Computed values

compound  symmetry  system  method  result
PtRhTi2Ge2  P-6m2  -  DFT (PBEsol)  bulk modulus B0 188 GPa
Cd3N2  P-3m1  in the Ca3N2 lattice  LDA+SOC  average DOS within approximately ±0.2 eV of the Fermi level 0.111 states/eV per atom